Calculated properties

crystal; system; functional; remark; result
gaseous SeMe(NEt2); name: (diethylamido)(methyl)selenium; ωB97M-V//ωB97X-D3(BJ); not checked against measurements; "vertical IP 8.17 eV; adiabatic electron affinity for forming the anion as weakly bound fragments 0.16 eV; vertical detachment energy (VDE) of the anion as a loosely bound fragment complex 2.17 eV"
gaseous BMe2(Me-amd); name: (N,N'-dimethylacetamidinato)dimethylborane; ωB97M-V//ωB97X-D3(BJ); not checked against measurements; "vertical IP 8.03 eV; adiabatic ionization energy 7.67 eV"
gaseous Zr(NH2)3(NMe2); name: triamido(dimethylamido)zirconium; CCSD(T)//ωB97X-D3(BJ); not checked against measurements; "vertical IP 8.14 eV; adiabatic ionization energy 7.22 eV"
gaseous ScCl3(OMe2); name: trichloro(dimethyl ether)scandium; CCSD(T)//ωB97X-D3(BJ); not checked against measurements; "vertical IP 11.00 eV; adiabatic ionization energy 10.09 eV; adiabatic electron affinity EA_ad 0.39 eV; anion vertical electron detachment energy (VEDE) 1.21 eV"
gaseous MnCp(NH2); name: amido(cyclopentadienyl)manganese; CCSD(T)//ωB97X-D3(BJ); "not checked against measurements; spin-contaminated"; "vertical IP 7.47 eV; adiabatic ionization energy 7.26 eV; EA_v 0.02 eV; adiabatic electron affinity EA_ad 0.14 eV; anion vertical electron detachment energy (VEDE) 0.42 eV"
gaseous VCl3(NMe2); name: trichloro(dimethylamido)vanadium; CCSD(T)//ωB97X-D3(BJ); "not checked against measurements; a large triples correction; spin-contaminated"; "vertical IP 8.46 eV; adiabatic electron affinity EA_ad 2.77 eV"
gaseous ScEt2(OH); name: diethyl(hydroxo)scandium; r²SCAN-D4//ωB97X-D3(BJ); not checked against measurements; "vertical IP 7.56 eV; adiabatic ionization energy 7.03 eV; adiabatic electron affinity (anion optimises to a rearranged structure) 0.37 eV; VDE of the anion after isomerisation 0.80 eV"
gaseous P(iPr)3; name: triisopropylphosphine; PBE0-D3(BJ)//ωB97X-D3(BJ); -; vertical IP 7.71 eV